PET-OMAD-S (machine-learned potential) predicts that the (0001) surface of Nb3Te4 (P63/m) (7.3 Å film) has a surface energy of 0.88 J/m2.
LDA gives the (100) surface of Ag2S (P43212) (8.9 Å film) (remark: doubtful: it includes the strain energy of another functional's geometry) a surface energy of 0.44 J/m2.
PBEsol+D3(BJ) gives the orthorhombic GaAl2P2As(010) surface (Imm2, orthorhombic) (thickness t = 5.9 Å) (remark: doubtful: it includes the strain energy of another functional's geometry) a surface energy of 1.31 J/m2.
PBE gives the rhombohedral CoRh(11-20) surface (R-3m, rhombohedral) (thickness t = 6.6 Å) a surface energy of 2.20 J/m2.
PBEsol predicts that the orthorhombic magnesium germanium nitride(010) surface (Pna2_1, orthorhombic) (thickness t = 9.9 Å) has a surface energy of 1.80 J/m2.
MS2 predicts that the (110) surface of zinc-blende GaN (F-43m) (7.9 Å film) (remark: doubtful: it includes the strain energy of another functional's geometry) has a surface energy of 2.09 J/m2.
PET-MAD-S 1.6 (machine-learned potential) gives the beta-trigermanium tetranitride(0001) surface (P6_3/m, hexagonal) (thickness t = 4.7 Å) a surface energy of 2.32 J/m2.
LDA gives the tetragonal ordered MgSn0.5Si0.5N2(100) surface (I-4, tetragonal) (thickness t = 7.1 Å) (remark: doubtful: it includes the strain energy of another functional's geometry) a surface energy of 3.18 J/m2.
PBEsol gives the hexagonal ordered Ta0.5Nb0.5C(11-20) surface (P-6m2, hexagonal) (thickness t = 3.7 Å) a surface energy of 2.36 J/m2.
LDA gives the rhombohedral NiCoSi4(11-20) surface (R-3m, rhombohedral) (thickness t = 5.6 Å) a surface energy of 1.95 J/m2.
r2SCAN+D4 gives the wurtzite mercury(II) telluride(10-10) surface (P6_3mc, hexagonal) (thickness t = 16.0 Å) (remark: doubtful: it includes the strain energy of another functional's geometry) a surface energy of 0.20 J/m2.
BLYP gives the monoclinic ordered In0.5Ga0.25Al0.25P(010) surface (Cm, monoclinic) (thickness t = 10.0 Å) (remark: doubtful: it includes the strain energy of another functional's geometry) a surface energy of 0.53 J/m2.
PBE+D3(BJ) predicts that the corundum-type gallia(0001) surface (thickness t = 9.1 Å) has a surface energy of 1.46 J/m2.
r2SCAN gives the L12-ordered PtFe3(111) surface (thickness t = 6.4 Å) (remark: doubtful: it includes the strain energy of another functional's geometry) a surface energy of 1.99 J/m2.
LDA gives the (100) surface of GeSi2N4 (P21/m) (13.5 Å film) (remark: doubtful: it includes the strain energy of another functional's geometry) a surface energy of 2.34 J/m2.
PET-OMat-S (machine-learned potential) gives the cubic AlCuCo(110) surface (F-43m, cubic) (thickness t = 5.8 Å) a surface energy of 1.32 J/m2.
PBEsol gives the orthorhombic ordered Cd0.5Hg0.5Te(100) surface (Pmn2_1, orthorhombic) (thickness t = 4.6 Å) a surface energy of 0.17 J/m2.
r2SCAN+rVV10 gives the C14 Cr2Hf(10-10) surface (thickness t = 4.3 Å) (remark: doubtful: it includes the strain energy of another functional's geometry) a surface energy of 3.06 J/m2.
MACE-MPA-0 (machine-learned potential) predicts that the orthorhombic Cu3Co2(001) surface (Immm, orthorhombic) (thickness t = 12.6 Å) has a surface energy of 2.85 J/m2.
PBE gives the tetragonal strontium iron arsenide(101) surface (I4/mmm, tetragonal) (thickness t = 7.5 Å) (remark: doubtful) a surface energy of 1.18 J/m2.
PBE predicts that the (100) surface of NiZnAl2 (P21/m) (6.2 Å film) has a surface energy of 1.06 J/m2.
r2SCAN predicts that the (001) surface of rock-salt ScC (Fm-3m) (13.9 Å film) has a surface energy of 1.45 J/m2.
PET-OMat-S (machine-learned potential) gives the tetragonal MoGeSi(110) surface (I4mm, tetragonal) (thickness t = 9.2 Å) a surface energy of 1.68 J/m2.
PBEsol predicts that the monoclinic NiPdCoFe3(010) surface (Cm, monoclinic) (thickness t = 7.2 Å) has a surface energy of 2.55 J/m2.
PBEsol gives the monoclinic In3Sc2YN6(100) surface (C2/m, monoclinic) (thickness t = 9.8 Å) a surface energy of 2.16 J/m2.
PBEsol gives the (010) surface of LiAgTa2Te6 (C2/m) (5.5 Å film) a surface energy of 0.77 J/m2.
PBE predicts that the cubic PbFeRu2(110) surface (Fm-3m, cubic) (thickness t = 11.0 Å) (remark: doubtful: it includes the strain energy of another functional's geometry) has a surface energy of 1.31 J/m2.
r2SCAN gives the orthorhombic Al4Ni3Pt(100) surface (Cmmm, orthorhombic) (thickness t = 11.6 Å) (remark: doubtful: it includes the strain energy of another functional's geometry) a surface energy of 2.28 J/m2.
PBEsol predicts that the L10 iron platinum(110) surface (thickness t = 11.4 Å) has a surface energy of 2.52 J/m2.
PET-OMat-S (machine-learned potential) gives the (10-10) surface of TiReSi (P-62m) (19.5 Å film) a surface energy of 2.65 J/m2.
MACE-MPA-0 (machine-learned potential) gives the cubic niobium(II) oxide(110) surface (Pm-3m, cubic) (thickness t = 4.0 Å) a surface energy of 2.37 J/m2.
LDA gives the orthorhombic ordered Zr0.5Ti0.5Si(010) surface (Pmc2_1, orthorhombic) (thickness t = 15.4 Å) (remark: doubtful: it includes the strain energy of another functional's geometry) a surface energy of 2.69 J/m2.